DFT results

barium iron palladium phosphide (BaFePdP$_2$) (F222) was studied in r2SCAN, where its magnetic moment equals 0.00 μB per atom.